Calculated properties

Calculations on Cu migration by the vacancy mechanism in Cu2Nb8O21 (C2/m) (charge: 1, path: the easiest) with HSE06 on a learned potential's paths yield an E_m of 1.11 eV.

With r2SCAN+rVV10, we obtain for the (1 0 2) face of cadmium zinc telluride (Cd3ZnTe4) (I-42m) (Te termination above Cd3ZnTe2, from the bulk band edges) an IP of 5.5 eV.

With HSE06, we obtain for interstitial hydrogen in strontium lanthanum indium oxide (SrLaInO4) (Pca21) a charge-state transition level (+/−) referenced to the VBM of 3.21 eV and a charge-state transition level (+/−) under the CBM of 1.10 eV.

Calculations on the (2 0 -1) face of barium palladium arsenide (Ba2PdAs2) (C2/m) (As termination above Ba) with r2SCAN+rVV10 yield an outward relaxation of surface As atoms relative to the slab center of -0.15 Å.

Calculations on an aluminum–oxygen defect pair (Al(Si)–O(i)) in diamond cubic elemental silicon with HSE06 yield a charge-state transition level (+/−) referenced to the VBM of 0.25 eV and a charge-state transition level (+/−) under the CBM of 0.89 eV.

With r2SCAN with HSE06 band edges, we obtain for antisite nitrogen on the gallium sublattice in calcium gallium nitride (Ca6GaN5) (P63/mcm) (in the growth environment that most promotes this defect) (remark: further charges may be stable) a defect formation enthalpy with the Fermi energy at midgap of 1.89 eV.

Calculations on SnGe2TeSe2 (Cmc21) with r2SCAN+rVV10 yield an E_exfol of 27.4 meV Å⁻², an E_exf of 86 meV/atom and an exfoliation energy E_exf with the layer frozen at its bulk geometry of 33.6 meV Å⁻².

Calculations on Sn at infinite dilution in ZrAl3-type MnPd3 with r2SCAN (remark: it replaces Mn; with a chemical potential of -1.28 eV for the replaced atom) yield a solution energy relative to the elemental solute of -1.77 eV.

With r2SCAN with HSE06 band edges, we obtain for a missing hafnium atom in Sr7Hf(BO3)6 (R-3) (remark: further charges may be stable) a charge-state transition level (3−/4−) referenced to the VBM of 2.93 eV and a charge-state transition level (3−/4−) under the CBM of 3.19 eV.

Calculations on the (001) surface of Pd3S (Cmcm) (ending in half a plane of Pd over Pd2S) with r2SCAN yield an outward relaxation of surface Pd atoms relative to the slab center of -0.26 Å.

Calculations on a bromine substitutional on sulfur in AgScP2S6 (P-31c) with r2SCAN+rVV10 with HSE06 band edges (remark: further charges may be stable) yield a charge-state transition level (+/−) referenced to the VBM of 1.57 eV and a charge-state transition level (+/−) under the CBM of 1.39 eV.

With HSE06, we obtain for the (001) surface of Cs2Au2SnS4 (Fddd) (ending in CsAu over 2 S, from the bulk band edges) an IP of 5.6 eV.

Calculations on interstitial H in Pd(IO3)2 (Pbca) (in equilibrium with the phases into which the crystal would decompose) with r2SCAN+rVV10 with HSE06 band edges yield a defect formation enthalpy with the Fermi energy at midgap of 1.00 eV.

With r2SCAN+rVV10, we obtain for the (11-20) face of rubidium cadmium bromide (Rb4CdBr6) (R-3c) (2 Rb termination above 2 Br) an outward relaxation of surface Rb atoms relative to the slab center of -0.23 Å.

With r2SCAN with HSE06 band edges, we obtain for a holmium substitutional on scandium in scandium gallium nitride (ScGa3N4) (Cm) a PL FWHM (300 K, electron capture, initial charge +1) of 0.44 eV.

Calculations on the (0 0 1) face of scandium chromium silicide (Sc2Cr3Si4) (P41212) (half a plane of Cr termination above Sc) with r2SCAN yield an outward relaxation of surface Cr atoms relative to the slab center of -0.12 Å.

With r2SCAN, we obtain for a neutral missing titanium atom in intermetallic Ti2Ni9Rh (P4/mmm) (in the titanium-rich limit) an energy of formation of 3.2 eV.

Calculations on a neutral missing oxygen atom in gallium titanium oxide (Ga2Ti7O6) (C2/m) (4i site at (0.31, 0, 0.54), O-rich conditions) with r2SCAN yield a defect formation energy without geometry optimisation of 5.81 eV and a change in net magnetisation of 0.0 Bohr magnetons.

Calculations on Mg on Ga's site in wurtzite GaN (P63mc) with HSE06 yield a total magnetic moment in charge state 0 of 1 Bohr magnetons and a total magnetic moment in charge state -1 of 0 Bohr magnetons.

Calculations on MnHCl4 (C2/c) with HSE06 yield a calculated monolayer bandgap E_g of 1.84 eV.

With r2SCAN with HSE06 band edges, we obtain for Sn vacancy in MgBeSn2P4 (I-4) (site 2d at 0 0.5 0.75, in the growth that favours it most) (remark: further charges may be stable) an E_f(q = +3, E_F = E_VBM) of 2.11 eV, an E_f(q = +2, E_F = E_VBM) of 1.53 eV, an E_f(q = +1, E_F = E_VBM) of 1.68 eV, an E_f(q = 0, E_F = E_VBM) of 1.91 eV, an E_f(q = -2, E_F = E_VBM) of 6.04 eV and an E_f(q = -3, E_F = E_VBM) of 8.05 eV.

With HSE06, we obtain for a (1 0 1)-oriented intermetallic CaMnSn surface (P4/nmm) (Sn termination above Mn, from the bulk band edges) an electron affinity of 4.1 eV.

With HSE06, we obtain for the (010) surface of CsPbPSe4 (Pnma) (ending in half a plane of Se over CsPbPSe2, from the bulk band edges) an electron affinity of 3.2 eV.

Calculations on a phosphorus substitutional on selenium in tetraindium triselenide (Pnnm) (at (0.35, 0.1, 0), Wyckoff 4g, synthesis conditions most conducive to this defect) with r2SCAN+rVV10 with HSE06 band edges yield a defect formation enthalpy with the Fermi energy at midgap of 0.67 eV.

Calculations on elemental phosphorus (P2/m) with HSE06 yield a calculated monolayer bandgap E_g of 1.53 eV.

With r2SCAN+rVV10 with HSE06 band edges, we obtain for interstitial hydrogen in Ge8Se7S (P-1) (in the growth environment that most promotes this defect) an E_f(q = +1, E_F = E_VBM) of 0.85 eV and an E_f(q = -1, E_F = E_VBM) of 2.33 eV.

Calculations on barium hexafluoroiridate(IV) (R-3) with r2SCAN yield a magnetic moment per atom of 0.1 μB/atom.

Calculations on a beryllium–zinc defect pair (Be(Ga)–Zn(Ga)) in zinc blende gallium monoarsenide (F-43m) with r2SCAN yield a complex binding energy (positive if bound) for (Be(Ga)-Zn(Ga))′′ from Be(Ga)′ + Zn(Ga)′ of -0.28 eV.

With r2SCAN+rVV10 with HSE06 band edges, we obtain for antisite zinc on the tellurium sublattice in zinc beryllium telluride (ZnBeTe2) (Pmn21) (2a position (0, 0.1, 0.38), optimal growth conditions for forming this defect) an E_f(q = +2, E_F = E_VBM) of 1.86 eV, an E_f(q = +1, E_F = E_VBM) of 2.24 eV, an E_f(q = 0, E_F = E_VBM) of 2.95 eV, an E_f(q = -1, E_F = E_VBM) of 4.16 eV, an E_f(q = -2, E_F = E_VBM) of 6.05 eV and an E_f(q = -3, E_F = E_VBM) of 8.84 eV.

With r2SCAN+rVV10 with HSE06 band edges, we obtain for a tantalum substitutional on titanium in titanium(IV) fluoride (Pnma) (4c site (0.07, 0.25, 0.14)) (remark: further charges may be stable; Its formation energy is below zero at every Fermi level, so either the crystal takes up this defect in bulk, or a competing phase that would limit it isn't listed) a zero-phonon line energy E_ZPL for capture of a hole by the defect with charge 0 of 4.81 eV, a reorganization energy for hole capture by the q = 0 defect of 1.41 eV, a ⟨ħω⟩ (h⁺ capture, initial q = 0) of 74 meV, a Huang–Rhys factor (lower bound) for hole capture in the 0 charge state of 19.0, a classical barrier height E_b for nonradiative h⁺ capture at q = 0 of 2.06 eV and a vertical emission energy for radiative hole capture by the 0 state of 3.40 eV.

Calculations on scandium gallium nitride (ScGa7N8) (Cm) with r2SCAN yield an energy above the convex hull of 71 meV/atom, an energy of cohesion of 4.66 eV atom⁻¹ and a mass density of 5.70 g/cc.

With r2SCAN, we obtain for a (1 0 1)-oriented intermetallic YbPdGa surface (Pnma) (YbPd termination above Yb) an outward relaxation of surface Yb atoms relative to the slab center of -0.04 Å and an outward relaxation of surface Pd atoms relative to the slab center of -0.31 Å.